Calculated properties

formula, functional, remark, conduction offset (film less substrate) [eV]
eulytine-type bismuth germanate (100)/tetragonal copper tungsten sulfide (001) stack, r2SCAN+rVV10 with HSE06 band edges, this method missed its lab check, 0.42
"chalcopyrite magnesium germanium phosphide (001)/chalcopyrite magnesium germanium arsenide (001) stack, coincidence cell 4", HSE06, not checked against measurements, 0.04
rhombohedral Bi2GeTe4(0001)/orthorhombic lead chloride (001) stack, r2SCAN+rVV10 with HSE06 band edges, this method missed its lab check, -1.98
orthorhombic antimony trisulfide (100)/orthorhombic palladium diselenide (001) stack, r2SCAN+rVV10 with HSE06 band edges, this method missed its lab check, 0.43
R-3 BiI3(01-12) on P21/m Bi2In4S9(100), r2SCAN+rVV10 with HSE06 band edges, this method missed its lab check, 0.26
Pnma SnS(100) on Pm-3m Ca3BiN(110), r2SCAN+rVV10 with HSE06 band edges, this method missed its lab check, -0.53
tetragonal bismuth oxyiodide (001)/chalcopyrite silver aluminum telluride (103) stack, r2SCAN+rVV10 with HSE06 band edges, this method missed its lab check, -1.58
cubic thallium hexachloroplatinate (111)/rhombohedral chromium germanium telluride (0001) stack, r2SCAN+rVV10 with HSE06 band edges, this method missed its lab check, -0.13